DFT results

CaMgScIn (F-43m, cubic) / SOGGA (remark: without LO-TO splitting) / highest phonon wavenumber at q = 0 (without LO–TO splitting): 234 cm^-1
YGaN2 (P-4m2) / r²SCAN / formation energy: -1.00 eV per atom
Sc3Pd2Cu (P4/mmm) / SG4 / lowest ω<sub>opt</sub>(Γ) (< 0 if imaginary): 86.31 cm^-1
AlS (Pnnm, orthorhombic) / AM05 / calculated direct gap E<sub>g</sub>,dir: 1.872 eV
Ba<sub>2</sub>SrCaTe<sub>4</sub> (P2/m, monoclinic) / revTPSS (remark: doubtful: it includes the strain energy of another functional's geometry) / formation energy: -1.84 eV per atom
InAlN2 (P3m1), -0.75% uniaxial strain along [0001] / HSE / calculated direct gap E<sub>g</sub>,dir: 1.802 eV; vs lab value: Al0.5In0.5N (alloy, wurtzite, P63mc): optical gap = 2.56 eV (film, sputtered on sapphire, degenerate n-type 10^20-10^21 cm-3, Burstein-Moss shifted)
Cd4ZnSeTe4 (I-4m2), -1.5% biaxial strain in the (001) plane / GGA-PBEsol / volume per atom: 31.3 Å³ per atom
BaZnGe (P63/mmc), +0.8% biaxial strain in the (0001) plane / r²SCAN / lowest ω<sub>opt</sub>(Γ) (< 0 if imaginary): 65.40 cm^-1
Cd<sub>2</sub>HgS<sub>2</sub>Se (Imm2, orthorhombic) / r²SCAN (remark: doubtful: two programs disagree under PBEsol) / lattice thermal conductivity at room temperature, averaged over x, y and z: 1.700 W m⁻¹ K⁻¹ / directionally averaged lattice thermal conductivity at room temperature without isotope scattering: 1.714 W m⁻¹ K⁻¹
LaTiSi<sub>3</sub> (P6<sub>3</sub>/mmc, hexagonal) / PET-OMAD-S (machine-learned potential) / formation energy: -0.68 eV per atom
Co<sub>2</sub>IrSi<sub>3</sub> (P4/mmm, tetragonal), in the Ru<sub>2</sub>IrSi<sub>3</sub> lattice / GGA-PBEsol (remark: without LO-TO splitting) / highest phonon wavenumber at q = 0 (without LO–TO splitting): 350 cm^-1
Au<sub>4</sub>SiP (R-3m, rhombohedral) / PET-OMat-S (machine-learned potential) / lowest ω<sub>opt</sub>(Γ) (< 0 if imaginary): 33.38 cm^-1
SiH3Br (Pmn21) / HSE12s / calculated direct gap E<sub>g</sub>,dir: 5.917 eV
Mo2PtPd3 (Pmm2) / r²SCAN / formation energy: -0.17 eV per atom
Pb2HgZnTe4 (Pmm2) / HSE / formation energy: -0.29 eV per atom
Hf<sub>2</sub>RuAu (Fm-3m, cubic) / TM / density of electronic states g(E) within roughly 0.2 eV on either side of the Fermi level: 0.768 states/eV per atom / average band velocity magnitude at E<sub>F</sub>: 4.856 10⁵ m/s
Sc2AsTe (C2/m) / PET-MAD-S 1.6 (machine-learned potential) / largest normal-mode wavenumber at the simulation cell's Brillouin-zone center: 246.5 cm^-1
Cs<sub>2</sub>SrPb<sub>2</sub>Se<sub>4</sub> (C2/m, monoclinic), biaxially strained by -1.5% in the (001) plane / optPBE-vdW / strain energy per atom: 2.243 meV/atom / mean in-plane stress σ<sub>∥</sub> (positive = tensile): -0.623 GPa
SnGeSeTe (P4mm, tetragonal) / SOGGA11 / formation energy: -0.25 eV per atom
AgCuAl6 (Fm-3m) / LDA (VWN) / calculated E<sub>g</sub>: 0.00 eV
Cu<sub>2</sub>InGaSe<sub>4</sub> (I-4, tetragonal), uniaxially strained by +2% along [110], zero transverse strain / SevenNet-0 (machine-learned potential) / lowest ω<sub>opt</sub>(Γ) (< 0 if imaginary): 49.77 cm^-1
Ta<sub>2</sub>WNbC<sub>2</sub> (Pm, monoclinic) / HSE / density of electronic states g(E) within roughly 0.2 eV on either side of the Fermi level: 0.299 states/eV per atom
Ba<sub>3</sub>Zn<sub>2</sub> (P-3m1, trigonal) / GGA-PBEsol (remark: doubtful) / basal-plane resistivity due to electron-phonon scattering at room temperature: 125.9 μΩ-cm / c-axis ρ<sub>e</sub>-ph at room temperature: 177.6 μΩ-cm / electron-phonon interaction constant lambda: 1.350 / electronic mean free path ℓ at room temperature: 1.357 nm
Ba<sub>2</sub>PtAu (Amm2, orthorhombic) / HSE (remark: without LO-TO splitting) / highest phonon wavenumber at q = 0 (without LO–TO splitting): 104 cm^-1
B<sub>5</sub>N<sub>3</sub>Sb<sub>2</sub> (Imm2, orthorhombic) / r²SCAN / reflectance R at λ = 589 nm: 62.03 % / 589 nm extinction coefficient: 2.930 / n(193 nm): 1.802 / 193 nm extinction coefficient: 1.817
ZnLa2VO6 (R-3) / MS-PBEl / largest single-site spin moment (m<sub>max</sub>): 0.937 μ_B
Y<sub>2</sub>RhSi<sub>2</sub> (P4/mbm, tetragonal) / HSE / volume per atom: 19.0 Å³ per atom
Rb<sub>2</sub>K<sub>2</sub>Na<sub>4</sub>Se<sub>3</sub>S (I4mm, tetragonal) / SevenNet-0 (machine-learned potential) / VRH shear modulus G: 8.79 GPa / modulus of elasticity (Hill average): 22.85 GPa / largest normal-mode wavenumber at the simulation cell's Brillouin-zone center: 193.0 cm^-1 / mixing enthalpy with respect to P4mm RbKNa<sub>2</sub>Se<sub>2</sub> and P4mm RbKNa<sub>2</sub>S<sub>2</sub>: 2.733 meV/atom / Poisson's ratio (Voigt–Reuss–Hill average): 0.300 / polycrystalline longitudinal sound velocity: 3.326 km s⁻¹
Ti3ZnGa3Ge2 (P-62m) / r²SCAN / room-temperature resistivity: 79.2 μΩ-cm
LaPdZn<sub>2</sub>Al (Imm2, orthorhombic) / GGA-PBEsol / density of electronic states g(E) within roughly 0.2 eV on either side of the Fermi level: 0.691 states/eV per atom / VRH shear modulus G: 21.44 GPa / modulus of elasticity (Hill average): 59.47 GPa / Drude plasma energy ħω_p averaged over directions: 5.162 eV / mean ρ<sub>0</sub> × λ over crystal directions: 10.21 10⁻¹⁶ Ω m² / Poisson's ratio (Voigt–Reuss–Hill average): 0.387
BaMnP (P4/nmm, tetragonal) / HSEsol (remark: doubtful: it relaxed to a cell whose proportions differ from the given one's by over 8%; without LO-TO splitting) / highest phonon wavenumber at q = 0 (without LO–TO splitting): 270 cm^-1
Mn<sub>2</sub>FeSi (P4/mmm, tetragonal) / LDA / net magnetization: 0.70 μB per atom